Simulation summary

At the r2SCAN+rVV10 level, FrHBrCl (Pm) shows an average partial charge on francium by Bader partitioning of 0.88 e, an average partial charge on hydrogen by Bader partitioning of 0.37 e, an average partial charge on bromine by Bader partitioning of -0.69 e and an average partial charge on chlorine by Bader partitioning of -0.55 e.